First-principles data

crystal; symmetry; method; result
RbYZnS3; Cmcm; DD-r2SCANH with spin-orbit coupling; theoretical band gap 4.43 eV
cubic Lu2GeTe4; No. 227; r2SCAN, of the electrons alone, at long wavelengths; "birefringence 0.000; refraction index 3.549"